DFT results

DFT (r2SCAN) run on Ir [#225], brittle cleavage along a (111) sheet of Ti solutes occupying Ir lattice sites, 3.91 Ti per nm² or 1 per 4 primitive cells of the plane, neutral cell, cut between atomic planes 2.22 Å apart (remark: not checked against measurements) finished: rigid ΔW_sep per Ti atom (doped minus pure crystal) = 0.54 eV, theoretical cohesive strength for rigid-block separation = 43.0 GPa, relative change in peak traction with respect to the pure crystal = 1.3 %
DFT (PBEsol) run on polar orthorhombic (Pca21) Hf0.5Zr0.5O2 with Lu on 6.25% of the cation sites and compensating vacancies on 1.56% of the O sites, (111) film at +2% biaxial strain, one quasi-random Hf15Zr15Lu2O63 cell, uniform polarization reversal with oxygen crossing the cation planes, through Pbcm (remark: not checked against measurements) finished: polarisation switching barrier = 163.5 meV per formula unit, relative energy of the reversed state (initial state = 0, dopants not redistributed) = -3.8 meV per formula unit, c-axis spontaneous polarization, half the polarization change on switching = 69.4 μC/cm2